Computed values

Q: What does HISS give for NpAsS [No. 129] (+0.5% biaxial strain in the (001) plane)?
A: The maximum local spin moment is 3.557 Bohr magnetons.